DFT results

[DFT (LDA)] Co3As (Pm-3n, cubic): DOS near EF (about ±0.2 eV) = 1.547 states/eV per atom, spin polarization P close to the Fermi level = -75.04 %, maximum local spin moment = 1.369 Bohr magnetons
[DFT (LDA)] TiRu2Si (Fm-3m, cubic), +0.5% [110] uniaxial strain: DOS near EF (about ±0.2 eV) = 0.036 states/eV per atom
[WC] SrPbO3 (Pm-3m, cubic): DOS near EF (about ±0.2 eV) = 0.227 states/eV per atom
[DFT-r2SCAN] RhPt3 (Pm-3m, cubic), -1.2% biaxial strain parallel to (001): DOS near EF (about ±0.2 eV) = 1.688 states/eV per atom, ⟨vF⟩ = 3.597 10⁵ m/s, strain energy = 4.297 meV per atom, mean in-plane stress σ∥ (positive = tensile) = -4.008 GPa
[SCAN] CaLaPd2As2 (P-3m1, trigonal), -2.25% biaxial strain parallel to (0001): DOS near EF (about ±0.2 eV) = 0.214 states/eV per atom
[optB88-vdW] Mn2B (I4/mcm, tetragonal), under 4 GPa pressure: DOS near EF (about ±0.2 eV) = 0.808 states/eV per atom
[DFT-PBEsol] MgLa2NiIn (P4/mmm, tetragonal), strained +4.5% in shear between [110] and [001]: DOS near EF (about ±0.2 eV) = 0.829 states/eV per atom, strain energy = 3.791 meV per atom, shear stress σs = 0.992 GPa
[DFT-r2SCAN] HfRu3C (Pm-3m), -0.8% biaxial strain in the (110) plane: DOS near EF (about ±0.2 eV) = 0.265 states/eV per atom, strain energy = 3.151 meV per atom, mean in-plane stress σ∥ (positive = tensile) = -4.676 GPa
[mBEEF] Mo3Ru3Ga2 (R3m, rhombohedral), +2% biaxial strain parallel to (0001): DOS near EF (about ±0.2 eV) = 0.295 states/eV per atom
[DFT-PBEsol] KGaOS (Pmm2, orthorhombic), cell parameters taken from KGaOSe: DOS near EF (about ±0.2 eV) = 0.138 states/eV per atom
[DFT-r2SCAN] Mn3Cu2Zn3 (Immm, orthorhombic): DOS near EF (about ±0.2 eV) = 0.427 states/eV per atom, spin polarization P close to the Fermi level = -40.87 %, maximum local spin moment = 3.835 Bohr magnetons
[r²SCAN+SOC] Sc6CSb (R-3, rhombohedral): DOS near EF (about ±0.2 eV) = 1.195 states/eV per atom
[HSE12s] FeIrMnGa (F-43m): DOS near EF (about ±0.2 eV) = 0.450 states/eV per atom, spin polarization P close to the Fermi level = -44.60 %, maximum local spin moment = 4.389 Bohr magnetons
[vdW-DF3-opt2] Nb2N (I41/amd): DOS near EF (about ±0.2 eV) = 0.509 states/eV per atom
[LDA+SOC] Sr2Cd3GaSn4 (P-4m2, tetragonal) (remark: doubtful): DOS near EF (about ±0.2 eV) = 0.291 states/eV per atom
[DFT-HSE06] hexagonal BaTiSe3, -2% [0001] uniaxial strain (remark: doubtful): DOS near EF (about ±0.2 eV) = 0.086 states/eV per atom
[TM] Sr2ZrPt3Sb4 (P-4m2, tetragonal), +2.4% biaxial strain parallel to (001), zero out-of-plane strain: DOS near EF (about ±0.2 eV) = 0.448 states/eV per atom, mean in-plane stress σ∥ (positive = tensile) = 4.248 GPa
[DFT-r2SCAN] ordered Sn0.5Ge0.5AuP2 (I-42m, tetragonal): DOS near EF (about ±0.2 eV) = 0.371 states/eV per atom
[OFR2] Ta4Ru3Co (I4/mmm, tetragonal): DOS near EF (about ±0.2 eV) = 0.858 states/eV per atom, spin polarization P close to the Fermi level = -5.56 %, maximum local spin moment = 1.390 Bohr magnetons
[vdW-DF] Nb3S2Te4 (P3m1, trigonal): DOS near EF (about ±0.2 eV) = 1.149 states/eV per atom
[rev-vdW-DF2] ordered Hf0.5Ti0.5SeTe (P-3m1, trigonal) (remark: doubtful): DOS near EF (about ±0.2 eV) = 0.488 states/eV per atom
[optB88-vdW] Sn3CdS4 (Pm-3m), -2.4% biaxial strain in the (001) plane, other dimensions held: DOS near EF (about ±0.2 eV) = 0.147 states/eV per atom
[DFT-PBEsol] Au2GeSe3 (Imm2, orthorhombic): DOS near EF (about ±0.2 eV) = 0.287 states/eV per atom
[TASK] Fe3ZnCd2 (P4/mmm, tetragonal): DOS near EF (about ±0.2 eV) = 0.470 states/eV per atom, spin polarization P close to the Fermi level = -49.79 %, maximum local spin moment = 3.073 Bohr magnetons